Simulation summary

WC-type ruthenium monoboride by AM05 => average volume per atom 9.8 Å^3/atom
tetragonal Co2HfNi2Pt (space group #115), 2/2 SL by PBEsol => average volume per atom 12.4 Å^3/atom